rev-vdW-DF2 gives SiHF3 adsorbed on Si-terminated tetragonal WSi2(112) (remark: this method missed its lab check) a binding energy to the surface (negative if bound) of -0.23 eV and a formation energy w.r.t. HF(g) + SiH4(g) + H2(g) of -4.14 eV.